When NbBO4 in I4_1/amd, #141 is calculated with r²SCAN, the elastic shear modulus is 158 GPa and the Young's modulus is 399 GPa.
We ran r2SCAN+U+rVV10 on Ni5(TeO3)4Cl2 in C2/c, #15 and found that its elastic shear modulus is 27 GPa and its Young's modulus is 69 GPa.
When BaZnGeS4 in I222, #23 is calculated with r²SCAN, the elastic shear modulus is 19 GPa and the Young's modulus is 49 GPa.
When MnTaO4 in I41md is calculated with r²SCAN, the elastic shear modulus is 90 GPa and the Young's modulus is 235 GPa.